DFT results

| Formula | Symmetry | Case | Functional | Result |
|---|---|---|---|---|
| GdPd9P5 | P6_3/mmc, hexagonal | - | PBE+U | calculated gap between occupied and unoccupied bands at the sampled k-points (may overestimate the band gap, reported as 0 below 0.1 eV) 0.00 eV |
| VSiC2 | P6_3mc, hexagonal | -1.5% uniaxial strain along [1-100] | MACE-MPA-0 (machine-learned potential) | E_strained − E_unstrained 1.796 meV atom⁻¹; uniaxial stress (tension positive) -3.376 GPa |
| Ga4Se3S | P3m1, trigonal | - | DFT-HSE06 | calculated Eg 1.8 eV |
| Ge5SnSiC5 | Pm, monoclinic | +0.5% uniaxial strain along [010] | MACE-MPA-0 (machine-learned potential) | mean atomic volume 15 Å^3/atom |
| RuNi3CuAl5 | P4mm, tetragonal | +2.4% shear strain between [100] and [001] | DFT-PBEsol | density of states within about 0.2 eV of the Fermi energy 0.328 states/eV per atom; E_strained − E_unstrained 2.392 meV atom⁻¹; τ 2.663 GPa |
| ScMn2AlC | P4/mmm, tetragonal | spins alternating (100) planes | DFT-PBEsol | mean atomic volume 13 Å^3/atom |
| Hf2Ti2C3N | R3m | at 6 GPa | DFT-PBE | mean atomic volume 11 Å^3/atom |
| Hf2Zr5N7 | C2/m, monoclinic | C2/m order with 33% unlike pairs | DFT-r2SCAN | density 9.078 g/cm³; mean nearest-neighbor separation 2.259 Å; cell length a 10.71 Å; lattice parameter b 3.228 Å; c lattice constant 9.690 Å; β (conventional cell) 95.66 degrees |